Simulation summary

r2SCAN on HSE06 geometries gives the Si_Hf–O_i complex in monoclinic HfO2 [P21/c] (charge +1, spin 1/2, about C1 symmetry, nucleus: O with 4 Hf at 2.12 to 2.24 Å, 3.58 Å from the atom with the most spin) (remark: in a test radical the isotropic part was over 25% off the all-electron value) a ¹⁷O isotropic hyperfine coupling constant of -6.24 MHz and an axial component of the ¹⁷O hyperfine tensor, (A∥ − A_iso)/2 of -3.98 MHz.
r2SCAN on HSE06 geometries predicts that the Si_i defect in low quartz (O2Si) (charge +3, spin 1/2, about C1 symmetry, nucleus: O with 2 Si at 1.60 to 1.64 Å, 3.02 Å from the atom with the most spin) (remark: this charge is never the stable one; in a test radical the isotropic part was over 25% off the all-electron value) has a ¹⁷O isotropic hyperfine coupling constant of -30.7 MHz and an axial component of the ¹⁷O hyperfine tensor, (A∥ − A_iso)/2 of -4.36 MHz.